| Formula | Space group | System | Theory | Remark | C_Q(¹⁷O) [MHz] | Site spin magnetisation (Voronoi-cell integration) [electrons] |
|---|---|---|---|---|---|---|
| monoclinic HfO2 | - | complex of a substitutional Si impurity at the Hf site and a substitutional Ti impurity at the Hf site, charge +1, spin 1/2, about C1 symmetry, nucleus: O with 3 Hf at 2.04 to 2.14 Å, 4.8 Å from the atom with the most spin | r2SCAN on HSE06 geometries | a lower, rearranged state exists | 0.40 | 0.033 |
| α-Al2O3 | R-3c | complex of a substitutional Ca impurity at the Al site and a Cu interstitial defect, charge +2, spin 1, about C1 symmetry, nucleus: O with 4 Al at 1.90 to 2.14 Å and 1 Cu at 1.92 Å, 1.92 Å from the atom with the most spin | r2SCAN on HSE06 geometries | - | -3.06 | 0.153 |